Calculations on Sn for Si in plane 2 (site 1, with 1 Hf and 4 Si as neighbours) at a contact of amorphous Hf0.50Si0.50 on Si, sample 3 with r2SCAN (VASP, relaxed, k points: 4, spin orbit: False) yield an E_seg relative to the bulk of 0.00298 eV, an electron SBH shift of 0.0108 eV and a change in volume relative to the undoped structure of 9.93 Å3.
Calculations on the As-doped a-Ti0.62(Si,Ge)0.38/Si0.5Ge0.5 contact stack (sample 1, dopant substituted for Ge at site 7 of the amorphous film, local environment of 8 Ti and 1 Si) with PET-MAD (a learned potential, unrelaxed) yield an E_seg relative to the bulk of -0.895 eV.